- Ag2HgSiSeS3 (No. 8): DFT (r2SCAN) r2SCAN starting-point direct band gap 0.87 eV
- Mo2Ni3Ge (No. 166): DFT (r2SCAN) D_calc 9.83 g/cc, cohesive energy per atom 5.03 eV per atom, DOS(EF) 0.64 per eV per atom
- Na5Hf2F13 (No. 12): DFT (r2SCAN) modulus of rigidity 24 GPa, E-modulus 63 GPa
- TiV5 (P-1), (010) surface: DFT (PBEsol) γ_surf 2.65 J/m2
- Zn5TeSe4 (No. 119): hybrid DFT (HSE06) theoretical E_gap 2.07 eV
- Ruddlesden-Popper Sr2CoO4: DFT (r2SCAN) formation energy per atom -2.29 eV per atom
- MgPd8 (No. 139): DFT (r2SCAN) formation energy per atom -0.23 eV per atom
- Nd3Cu3Bi4(1 0 0) surface (No. 220): DFT (r2SCAN) (remark: may be polar) γ_surf 0.99 J/m2